Computed values

a 4-layer stack of GaSe in AbbA BccB CbbC AccA stacking, sites lettered from the bottom, anions in capitals by LDA (remark: not checked against measurements) -> interlayer spacing between layers 1 and 2 from the bottom (nearest atomic planes) 3.097 Å, interlayer spacing between layers 2 and 3 from the bottom (nearest atomic planes) 3.144 Å, interlayer spacing between layers 3 and 4 from the bottom (nearest atomic planes) 3.097 Å
stack of 6 WSe2 monolayers in AbA CaC AbA BcB AbA BcB order, site order: bottom to top, uppercase = anion by r²SCAN+rVV10 -> interlayer spacing between layers 1 and 2 from the bottom (nearest atomic planes) 3.277 Å, interlayer spacing between layers 2 and 3 from the bottom (nearest atomic planes) 3.267 Å, interlayer spacing between layers 3 and 4 from the bottom (nearest atomic planes) 3.266 Å, interlayer spacing between layers 4 and 5 from the bottom (nearest atomic planes) 3.266 Å, interlayer spacing between layers 5 and 6 from the bottom (nearest atomic planes) 3.278 Å
MoSe2 5-layer with stacking sequence AbA/BcB/CaC/BcB/AbA, site order: bottom to top, uppercase = anion by r²SCAN+rVV10 -> interlayer spacing between layers 1 and 2 from the bottom (nearest atomic planes) 3.249 Å, interlayer spacing between layers 2 and 3 from the bottom (nearest atomic planes) 3.243 Å, interlayer spacing between layers 3 and 4 from the bottom (nearest atomic planes) 3.243 Å, interlayer spacing between layers 4 and 5 from the bottom (nearest atomic planes) 3.249 Å